DFT results

Task: estimate the DFT-LDA result for the (010) facet of YRhGa (#62) (thickness t = 6.4 Å) (remark: doubtful: it includes the strain energy of another functional's geometry).
Answer: surface energy per unit area 1.67 J m-2

Q: What does SCAN+rVV10 give for the (11-20) facet of ordered Sn0.4Ge0.6Se0.2Te0.8 (#160) (thickness t = 8.7 Å) (remark: doubtful: it includes the strain energy of another functional's geometry)?
A: The surface energy per unit area is 0.41 J m-2.

Q: What does r2SCAN meta-GGA give for the (0001) facet of Ni3Ge2 (#166) (thickness t = 12.2 Å)?
A: The surface energy per unit area is 1.44 J m-2.

Task: estimate the DFT-LDA result for the (10-11) facet of Ti2Se3 (#167) (thickness t = 10.3 Å) (remark: doubtful: it includes the strain energy of another functional's geometry).
Answer: surface energy per unit area 1.03 J m-2

Task: estimate the DFT (PBEsol) result for the (110) facet of Ag2In3Bi (#42) (thickness t = 7.4 Å).
Answer: surface energy per unit area 0.56 J m-2

Q: What does r2SCAN meta-GGA give for the (10-10) facet of In2AlPAs2 (#164) (thickness t = 10.0 Å)?
A: The surface energy per unit area is 0.58 J m-2.

Task: estimate the DFT (PBEsol) result for the (110) facet of Ti3Ta2Ru4Co (#99) (thickness t = 4.3 Å).
Answer: surface energy per unit area 2.40 J m-2

Task: estimate the DFT (PBEsol) result for the (010) facet of V3W3Mo2 (#71) (thickness t = 8.7 Å).
Answer: surface energy per unit area 3.21 J m-2

Task: estimate the r2SCAN meta-GGA result for the (100) facet of Sr2CuGe2O7 (#113) (thickness t = 12.4 Å).
Answer: surface energy per unit area 1.11 J m-2

Q: What does PET-OMat-S (machine-learned potential) give for the (110) facet of W2MoCo3 (#25) (thickness t = 8.5 Å)?
A: The surface energy per unit area is 2.49 J m-2.

Task: estimate the HSE06 hybrid DFT result for the (010) facet of RaMg2S3 (#71) (thickness t = 13.0 Å).
Answer: surface energy per unit area 0.44 J m-2

Task: estimate the r2SCAN+rVV10 result for the (0001) surface of NiCu2 (P-3m1) (6.1 Å film).
Answer: surface energy per unit area 1.96 J m-2

Q: What does r2SCAN meta-GGA give for the (11-20) facet of RbRuF6 (#166) (thickness t = 7.8 Å)?
A: The surface energy per unit area is 0.11 J m-2.

Task: estimate the BLYP result for the (100) surface of LaNiGe (P4/nmm) (6.3 Å film) (remark: doubtful: it includes the strain energy of another functional's geometry).
Answer: surface energy per unit area 0.76 J m-2

Q: What does HSE06 hybrid DFT give for the (001) facet of Rb2AgPS4 (#2) (thickness t = 10.1 Å)?
A: The surface energy per unit area is 0.14 J m-2.

Q: What does r2SCAN meta-GGA give for the (10-10) surface of VAl5 (P6322) (12.6 Å film) (remark: doubtful)?
A: The surface energy per unit area is 1.64 J m-2.

Task: estimate the r2SCAN meta-GGA result for the (010) surface of TlI3 (Pnma) (15.5 Å film).
Answer: surface energy per unit area 0.07 J m-2

Task: estimate the PET-OMat-S (machine-learned potential) result for the (100) facet of Np2Pd2In (#127) (thickness t = 7.5 Å) (remark: not the ground state).
Answer: surface energy per unit area 1.16 J m-2

Q: What does HSE06 hybrid DFT give for the (11-20) facet of ordered Ba0.5Ca0.5As (#187) (thickness t = 14.2 Å)?
A: The surface energy per unit area is 0.78 J m-2.

Task: estimate the HSE06 hybrid DFT result for the (001) surface of AgInBi (Immm) (5.9 Å film) (remark: doubtful: it includes the strain energy of another functional's geometry).
Answer: surface energy per unit area 0.62 J m-2

Task: estimate the DFT (PBEsol) result for the (10-10) facet of TiNiSi (#189) (thickness t = 10.5 Å).
Answer: surface energy per unit area 2.86 J m-2

Task: estimate the r2SCAN meta-GGA result for the (100) facet of VRh2Ga (#139) (thickness t = 5.9 Å).
Answer: surface energy per unit area 2.23 J m-2

Q: What does PET-MAD-S 1.6 (machine-learned potential) give for the (11-20) facet of InSnSb (#186) (thickness t = 6.4 Å)?
A: The surface energy per unit area is 0.33 J m-2.

Task: estimate the PET-MAD-S 1.6 (machine-learned potential) result for the (110) surface of BaZn2 (Imma) (8.4 Å film).
Answer: surface energy per unit area 0.61 J m-2

Task: estimate the DFT (PBEsol) result for the (110) facet of TiRuO3 (#11) (thickness t = 10.8 Å).
Answer: surface energy per unit area 1.11 J m-2

Task: estimate the DFT (PBEsol) result for the (100) facet of MgPb2S3 (#71) (thickness t = 7.9 Å).
Answer: surface energy per unit area 0.54 J m-2

Task: estimate the HSE06 hybrid DFT result for the (11-20) facet of NaLi4NBr2 (#166) (thickness t = 5.7 Å).
Answer: surface energy per unit area 0.25 J m-2

Task: estimate the PET-OMat-S (machine-learned potential) result for the (110) facet of TaNbCrFe (#99) (thickness t = 8.6 Å).
Answer: surface energy per unit area 2.50 J m-2

Q: What does EAM (force field) give for the (10-10) facet of WCo (#194) (thickness t = 8.3 Å)?
A: The surface energy per unit area is 2.34 J m-2.

Task: estimate the DFT (PBEsol) result for the (11-20) surface of RbNdO2 (R-3m) (3.6 Å film).
Answer: surface energy per unit area 0.64 J m-2

Experiment gives B2O3 (phase not stated) a mean surface energy of 0.096 J/m² (solid).
Task: estimate the DFT (PBEsol) result for the (010) surface of beta-B2O3 (Cmc21) (9.2 Å film).
Answer: surface energy per unit area 0.65 J m-2

Task: estimate the r2SCAN meta-GGA result for the (001) surface of TlFeBr4 (Pnna) (5.1 Å film) (remark: not the ground state).
Answer: surface energy per unit area 0.06 J m-2